BeO in P42/mnm, neutral O vacancy, 32-atom cell by DFT (PBEsol) => calculated largest spacing between adjacent energy levels near the Fermi level 4.492 eV, calculated energy of the lowest unoccupied state relative to the highest occupied state 4.492 eV; vs measured: undoped BeO (bromellite, P63mc): band gap 10.2 eV